r2SCAN predicts that La3Cu5 (Cmcm) has a bulk modulus of 61 GPa.
r2SCAN predicts that Mn₂Fe₂BSbAs (P4/m, no. 83) has a bulk modulus of 106 GPa.
r2SCAN predicts that L10 PdHg has a bulk modulus of 130 GPa.
r2SCAN predicts that SrPtO₃ (Pnma, no. 62) has a bulk modulus of 127 GPa.
r2SCAN predicts that Heusler Pd₂TiAl has a bulk modulus of 172 GPa.
r2SCAN+rVV10 gives TiSeS (P21/m) a bulk modulus of 37 GPa.
r2SCAN gives Na2Zn3O2Se2 (C2/c) a bulk modulus of 45 GPa.
r2SCAN predicts that silicon carbide (P6₃, no. 173) has a bulk modulus of 213 GPa. When SiC (β, F-43m) is measured, the bulk modulus is 220 GPa.
r2SCAN gives Cs₁₁KMg₂Ge₁₆ (P2₁, no. 4) a bulk modulus of 13 GPa.
r2SCAN predicts that Al₃BC (P6₃/mmc, no. 194) has a bulk modulus of 142 GPa.
r2SCAN gives TaMoSe₂S₂ (P2/c, no. 13) a bulk modulus of 37 GPa.
r2SCAN+rVV10 gives RbAsS6 (P21/m) a bulk modulus of 14 GPa.